First-principles data

With DFT-r2SCAN, we obtain for NbNi<sub>2</sub>Pd<sub>3</sub> (Cmmm) a plasma frequency of 3.53 eV, an rms Fermi velocity ⟨v_F²⟩^(1/2) of 3.00 ×10⁵ m/s, a bulk resistivity × electron mean free path of 13.9 ×10⁻¹⁶ Ω m², a minimum plasma frequency of 2.59 eV, an ω<sub>p</sub>,max of 4.00 eV and a resistivity–mean free path product along the best axis of 11.5 ×10⁻¹⁶ Ω m².
Calculations on TaNb2Al2 (P4/mbm) with DFT-r2SCAN yield a second-order elastic constant C<sub>11</sub> of 320 GPa, a second-order elastic constant C<sub>12</sub> of 101 GPa, a second-order elastic constant C<sub>13</sub> of 112 GPa, a second-order elastic constant C<sub>33</sub> of 273 GPa, a second-order elastic constant C<sub>44</sub> of 132 GPa and a second-order elastic constant C<sub>66</sub> of 114 GPa.